Computed values

one-shot HSE06 on r2SCAN+rVV10 orbitals and geometries gives an isolated slab with 7 metal-atom layers built from bulk ferroelectric Pca21 ZrO2 in the (100) orientation (polar axis along c, clean surfaces) (remark: not checked against measurements) a surface energy (mean of both faces) of 1.4 J/m2, an energy relative to the bulk monoclinic (P21/c) phase of 378.1 meV per cation and an energy of the crystal that it was cut from relative to the bulk monoclinic (P21/c) phase of 62.4 meV per cation.
PBEsol on r2SCAN+rVV10 geometries predicts that an isolated slab of 10 cation layers cleaved from bulk rutile TiO2 (P42/mnm) along the (001) plane (2×2 surface unit cell, area 84 Å², H2O adsorbed on both sides, 2 on each) (remark: the same calculation in r2SCAN+rVV10 missed its lab check) has a surface energy (mean of both faces, relative to the crystal and free H2O at 0 K) of 0.8 J/m2 and an energy change from the bare film (per H2O taken up, negative if favorable) of -1.259 eV.
LDA on r2SCAN+rVV10 geometries predicts that the 6-cation-layer free-standing (10-10) slab of hexagonal wurtzite ZnO (P63mc) (lattice relaxed parallel to the surface, original as-cut areas, both faces bare) (remark: not checked against measurements) has a surface energy (mean of both faces) of 1.1 J/m2, an energy relative to the bulk wurtzite (P63mc) phase of 200.3 meV per cation and a magnitude of the difference between its faces' vacuum levels of 0.00 eV.
PBEsol on r2SCAN+rVV10 geometries gives a freestanding (001)-oriented tetragonal Hf0.5Zr0.5O2 (P42/nmc) thin film with a thickness of 6 cation layers (Miller indices referred to a 3.6 × 3.6 × 5.2 Å cell, alternating Hf and Zr planes, 1 O replaced by NH per 26 Å² cell on each surface) (remark: not checked against measurements) a surface energy (mean of both faces, relative to the crystal and free NH3 and H2O at 0 K) of 2.0 J/m2, an energy relative to the bulk monoclinic (P21/c) phase and free NH3 and H2O at 0 K of 641.6 meV per cation, an energy of the crystal that it was cut from relative to the bulk monoclinic (P21/c) phase of 106.7 meV per cation and an energy change from the bare film (per O replaced by NH, taking up NH3 and giving off H2O, negative if favorable) of 0.978 eV.
LDA on r2SCAN+rVV10 geometries predicts that an unsupported ultrathin film of alpha-phase Al2O3 (corundum, R-3c) consisting of 8 cation layers parallel to (0001) (Miller indices referred to a 4.8 × 4.8 × 13.0 Å cell, 2 HF adsorbed per 20 Å² surface cell on each side) (remark: not checked against measurements) has a surface energy (mean of both faces, relative to the crystal and free HF at 0 K) of -1.0 J/m2, an energy relative to the bulk α (corundum, R-3c) phase and free HF at 0 K of -157.8 meV per cation and an energy change from the bare film (per HF taken up, negative if favorable) of -1.866 eV.
LDA on r2SCAN+rVV10 geometries predicts that a free-standing (100) film of 8 cation layers cut from rock salt (Fm-3m) AlN (bare) (remark: not checked against measurements) has a surface energy (mean of both faces) of 1.7 J/m2, an energy relative to the bulk wurtzite (P63mc) phase of 404.5 meV per cation, an energy of the crystal that it was cut from relative to the bulk wurtzite (P63mc) phase of 188.1 meV per cation and a magnitude of the difference between its faces' vacuum levels of 0.00 eV.
r2SCAN on r2SCAN+rVV10 geometries predicts that an isolated slab with 6 metal-atom layers built from bulk ferroelectric Pca21 HfO2 in the (001) orientation (polar axis along c, under +3% biaxial strain, 1 OH⁻ adsorbed on the positive surface and 1 H⁺ on the negative surface per 28 Å² cell) (remark: not checked against measurements) has a surface energy (mean of both faces, relative to the equally strained crystal and free H2O at 0 K) of 1.3 J/m2, an energy relative to the bulk monoclinic (P21/c) phase without strain and free H2O at 0 K of 513.6 meV per cation and an energy of the equally strained crystal that it was cut from relative to the bulk monoclinic (P21/c) phase without strain of 132.0 meV per cation.
LDA on rescaled PBEsol geometries predicts that the CoSi2(223) surface (unreconstructed fluorite lattice, miscut from (111), terraces capped by a whole Si-Co-Si triple layer, energetically preferred edge in PBEsol with chemical potentials halfway between their limits, 5-coordinate Si as the most undercoordinated atom, 1 additional Si atom per repeat compared with the bulk and terraces) (remark: not checked against measurements) has a surface energy (chemical potentials midway between the pure elements' limits) of 2.0 J/m2.
r2SCAN+rVV10//rev-vdW-DF2 predicts that the NiSi(100) surface (Pnma, no. 62) (outer planes as cut: Si/Ni/Ni/Si at depths of 0.0/0.9/1.0/1.9 Å, axes: 5.2 × 3.4 × 5.6 Å) (remark: not checked against measurements) has a surface energy of 2.6 J/m2.
optB88-vdW//rev-vdW-DF2 gives the (110) surface of CuAl (C2/m) (outer planes as cut: Cu/Al/Cu/Cu at depths of 0.0/0.4/0.6/1.0 Å, axes: 12.1 × 4.1 × 6.9 Å) (remark: not checked against measurements) a surface energy (at mid-range chemical potentials) of 1.6 J/m2.
RPBE//rev-vdW-DF2 gives the (10-11) surface of Ti5Si3 (P63/mcm) (outer planes as cut: Ti/Si/Ti2/Si at depths of 0.0/0.1/0.7/1.2 Å) (remark: not checked against measurements) a surface energy (at mid-range chemical potentials) of 2.1 J/m2.
RPBE//rev-vdW-DF2 gives the Al3Ti(101) surface (I4/mmm, no. 139) (outer planes as cut: Al/Al/Al/Ti at depths of 0.0/0.9/1.8/2.6 Å, axes: 3.8 × 3.8 × 8.6 Å) (remark: not checked against measurements) a surface energy (at mid-range chemical potentials) of 1.6 J/m2.
r2SCAN+rVV10 gives the 19-cation-layer free-standing (210) slab of NaCl-type MgO (Fm-3m) (nothing adsorbed on either face) (remark: not checked against measurements) a surface energy (mean of both faces) of 2.1 J/m2, an energy relative to the bulk rock salt (Fm-3m) phase of 265.3 meV per cation and a magnitude of the difference between its faces' vacuum levels of 0.00 eV.
r2SCAN+rVV10//rev-vdW-DF2 gives the (10-10) surface of NbSi2 (P6422) (outer planes as cut: Si2/Nb/Si2/Si at depths of 0.0/0.7/1.3/2.0 Å) (remark: not checked against measurements) a surface energy (at mid-range chemical potentials) of 2.6 J/m2.
PBEsol on r2SCAN+rVV10 geometries gives an isolated slab of 10 cation layers cleaved from bulk rutile SnO2 (P42/mnm) along the (101) plane (nothing adsorbed on either face) (remark: not checked against measurements) a surface energy (mean of both faces) of 1.6 J/m2, an energy relative to the bulk rutile (P42/mnm) phase of 263.8 meV per cation and a magnitude of the difference between its faces' vacuum levels of 0.00 eV.
optB88-vdW//rev-vdW-DF2 gives the RhAl(100) surface (Pm-3m, no. 221) (outer planes as cut: Rh/Al/Rh/Al at depths of 0.0/1.5/3.0/4.5 Å) (remark: not checked against measurements) a surface energy (at mid-range chemical potentials) of 2.9 J/m2.